formula & space group & theory & atomic volume [Å³/atom] \\
\hline
ZrHfFeS$_{5}$ & Pc & r²SCAN+rVV10 & 22 \\
WVCoN$_{4}$ & P3m1 & r²SCAN & 10 \\
HfNiY$_{3}$N$_{5}$ & Cm & r²SCAN & 13 \\
AlRuTi$_{2}$ & Fm$\bar{3}$m & GGA-PBEsol & 15 \\